Calculated properties

| formula | space group | case | functional | work function [eV] | observed |
|---|---|---|---|---|---|
| (001) BePt₂ surface | I4/mmm | - | PBE | 5.37 | - |
| (101̄0) CuNiSb₂ surface | P3̄m1 | spin polarisation off | PBE | 4.46 | - |
| SrPd3S4 | Pm-3n | (211) surface | r2SCAN+rVV10 | 5.25 | - |
| (001) Ba₂Pt₂Zn surface | Immm | - | PBE | 1.97 | - |
| (210) BePt surface | Pm3̄m | - | PBE | 4.88 | - |
| Th2NiCu | Fm-3m | (110) surface, no spin | r2SCAN | 2.95 | - |
| LaAl3Ge | P4/mmm | (001) surface | PBE | 2.61 | - |
| (001) CdGa₄Te₈ surface | P4̄2m | - | r2SCAN | 5.31 | - |
| TlCu2Se2 | I4/mmm | (103) surface | PBE | 4.74 | - |
| (010) BaScSeSn surface | Cmcm | - | r2SCAN | 1.26 | - |
| (100) Ba₂Pt surface | Pnnm | - | PBE | 2.14 | - |
| LuNi4Sn | F-43m | (100) surface, no spin | PBE | 3.55 | - |
| (210) GaHoIr surface | Pnma | - | r2SCAN | 3.74 | - |
| (101̄2) LaS surface | P6₃/mmc | - | r2SCAN | 2.24 | LaS (phase not stated): work function 3.73 eV (1500 K, thermionic emission) |
| (001) Ca₂InN surface | Cmcm | - | r2SCAN+rVV10 | 3.41 | - |
| Pt3Cd | Cmmm | (201) surface | PBE | 4.98 | - |
| (011) BaPd₂ surface | Imma | - | r2SCAN+rVV10 | 2.18 | - |
| (110) CaPaRu₂ surface | Fm3̄m | - | r2SCAN | 3.18 | - |
| ThPd | Pnma | (102) surface | r2SCAN+rVV10 | 3.39 | - |
| LuTi2Si | Cmcm | (010) surface | r2SCAN | 2.85 | - |
| Zr2PbC | P63/mmc | (10-12) surface | r2SCAN+rVV10 | 3.41 | - |
| (112) CuGaPt₂ surface | P4/mmm | - | r2SCAN | 4.84 | - |
| (110) AuLa surface | Pnma | - | PBE | 2.95 | - |
| (112) Al₄Ba surface | I4/mmm | - | r2SCAN+rVV10 | 3.61 | - |